Computed values

1. IrCu2Al4 in Cmmm: DFT-r2SCAN lattice constant a 6.084 Å, lattice constant b 8.087 Å, lattice constant c 4.078 Å, density 7.073 g/cm³, mean distance to the nearest neighbour 2.527 Å
2. Co3Ni3Ge2Si2 in Cm: DFT-HSE06 (remark: doubtful: it includes the strain energy of another functional's geometry) formation energy -0.05 eV/atom